DFT results

1. baddeleyite-type TaNO, neutral O vacancy, 24-atom cell, from the pure elements: DFT (PBE) formation energy E_f 5.31 eV
2. Cr3Si-type OsMo3, neutral Os antisite on the Mo site, 32-atom cell, Os-rich: DFT (r2SCAN) formation energy E_f 0.33 eV
3. rhombohedral GaInSe2 (R3m), neutral H interstitial, 28-atom cell, from the pure elements: PBE+D3 (remark: doubtful: it includes the strain energy of another functional's geometry) formation energy E_f 1.43 eV
4. orthorhombic TiCrLiO4 (Imma), neutral Li antisite on the Cr site, 28-atom cell, from the pure elements: DFT (PBEsol) formation energy E_f 0.76 eV
5. rhombohedral AlScN2 (R-3m), neutral Al vacancy, 28-atom cell, from the pure elements: MACE-MPA-0 (machine-learned potential) formation energy E_f 6.10 eV
6. tetragonal Si3Sn (P-4m2), neutral Sn vacancy, under +1.6% of biaxial strain in the (001) plane, 32-atom cell, Si-rich: DFT (PBE) formation energy E_f 3.47 eV
7. Mo2SeTe3 (P21/m), neutral Se vacancy, 24-atom cell, from the pure elements: r2SCAN+D3(BJ) formation energy E_f 3.57 eV
8. orthorhombic PdSeS (Pca21), neutral S antisite on the Se site, 24-atom cell, from the pure elements: rev-vdW-DF2 formation energy E_f -0.18 eV
9. rhombohedral Sn2Rb2O3 (R-3m), neutral Rb vacancy (site 2 of 2), 28-atom cell, from the pure elements: MACE-MPA-0 (machine-learned potential) formation energy E_f 1.75 eV
10. fcc Co, neutral single vacancy, 27-atom cell, from the pure elements: DFT (PBEsol) formation energy E_f 2.07 eV [experiment: Co (fcc, Fm-3m): vacancy formation energy 1.25 eV (polycrystal, 833 to 1333 K, inferred from quenched-in internal friction, attribution to single vacancies uncertain, quenching)]
11. bcc Mo, neutral N interstitial, 32-atom cell, from the pure elements: vdW-DF-cx (remark: doubtful: it includes the strain energy of another functional's geometry) formation energy E_f 0.09 eV
12. cubic Ga4AsN3 (P-43m), neutral As vacancy, 32-atom cell, from the pure elements: RPBE (remark: doubtful: it includes the strain energy of another functional's geometry) formation energy E_f -0.46 eV
13. monoclinic GaAlB4N6 (Pm), neutral N vacancy (site 3 of 6), 24-atom cell, from the pure elements: DFT (PBEsol) formation energy E_f 2.50 eV
14. orthorhombic AlInAs2 (Ima2), neutral Al antisite on the As site (next to 1 Al and 3 In), 32-atom cell, from the pure elements: r2SCAN+rVV10 (remark: doubtful: it includes the strain energy of another functional's geometry) formation energy E_f 2.87 eV
15. trigonal AlGa3As4 (P3m1), neutral Ga vacancy (site 2 of 3), 32-atom cell, from the pure elements: DFT (PBE) (remark: doubtful) formation energy E_f 3.10 eV
16. tetragonal InPt4La (I-4m2), neutral In vacancy, under +1% of biaxial strain in the (001) plane, 24-atom cell, from the pure elements: PET-OMAD-S (machine-learned potential) formation energy E_f 0.94 eV